DFT results

At the PBEsol+DMFT level, Cu2Ni3 (No. 166) shows a maximum PM-phase persistent d-shell moment of 0.319 μB, a largest instantaneous d-shell magnetic moment of 1.033 μB and a quasiparticle mass enhancement of 2.159.
According to PBEsol+DMFT, Al3Pt2Ru2Ti (No. 99) has a maximum PM-phase persistent d-shell moment of 0.000 μB and a largest instantaneous d-shell magnetic moment of 1.533 μB.
At the PBEsol+DMFT level, VWB4 (Pmmm) shows a maximum PM-phase persistent d-shell moment of 0.279 μB, a largest instantaneous d-shell magnetic moment of 1.816 μB and a quasiparticle mass enhancement of 1.186.
According to PBEsol+DMFT, Au4TiZn3 (No. 65) has a maximum PM-phase persistent d-shell moment of 0.379 μB, a largest instantaneous d-shell magnetic moment of 1.685 μB and a quasiparticle mass enhancement of 1.224.
According to PBEsol+DMFT, the (110) surface plane of CoFe2 (No. 139) (7.9 Å film) has a maximum PM-phase persistent d-shell moment of 2.571 μB and a largest instantaneous d-shell magnetic moment of 2.780 μB.
According to PBEsol+DMFT, As substituting for Co (6-fold site) in Co7Ge6Hf4 (No. 229) (1 in 14) has a maximum PM-phase persistent d-shell moment of 0.252 μB and a largest instantaneous d-shell magnetic moment of 1.440 μB.
According to PBEsol+DMFT, Zn substituting for Ni in CuNiP (No. 216) (1 in 8) has a maximum PM-phase persistent d-shell moment of 0.084 μB and a largest instantaneous d-shell magnetic moment of 0.995 μB.
According to PBEsol+DMFT, a neutral Au monovacancy in AuPdZr2 (No. 123) (32-atom cell) has a maximum PM-phase persistent d-shell moment of 0.000 μB and a largest instantaneous d-shell magnetic moment of 0.776 μB.
At the PBEsol+DMFT level, Ni2P2Tb (No. 139) shows a maximum PM-phase persistent d-shell moment of 0.027 μB, a largest instantaneous d-shell magnetic moment of 0.965 μB and a quasiparticle mass enhancement of 1.142.
At the PBEsol+DMFT level, O4RuTa (No. 109) shows a maximum PM-phase persistent d-shell moment of 0.806 μB and a largest instantaneous d-shell magnetic moment of 1.440 μB.
According to PBEsol+DMFT, F7FeNa2Ni (No. 74) (remark: not the ground state) has a maximum PM-phase persistent d-shell moment of 4.835 μB and a largest instantaneous d-shell magnetic moment of 4.851 μB.
At the PBEsol+DMFT level, a (100) film of FeGe2 (about 9 Å thick, with Si for the outermost Ge) shows a maximum PM-phase persistent d-shell moment of 1.002 μB, a largest instantaneous d-shell magnetic moment of 1.937 μB and a quasiparticle mass enhancement of 2.066.